{"formula": "TaTi2N3", "sg": "Amm2", "xc": "PET-OMAD-S (machine-learned potential)", "remark": "without LO-TO splitting", "highest phonon wavenumber at q = 0 (without LO–TO splitting) [cm-1]": 563}
{"formula": "Cs2KRhCl6", "sg": "Fm-3m", "xc": "PET-OMat-S (machine-learned potential)", "arithmetic mean of the Voigt and Reuss shear moduli [GPa]": 8.67, "E_Hill [GPa]": 22.50, "C11 [GPa]": 39.05, "C12 [GPa]": 8.40, "C44 [GPa]": 5.80, "isotropic Poisson ratio (VRH)": 0.298}
{"formula": "K2Na2OSe", "sg": "P4mm", "case": "+0.8% biaxial strain parallel to (100)", "xc": "LDA", "volume [Å³ per atom]": 20.9}
{"formula": "BaCu3O4", "sg": "Cmmm", "case": "+3% biaxial strain parallel to (010)", "xc": "GGA-PBEsol", "magnetic moment per atom [μ_B/atom]": 0.05}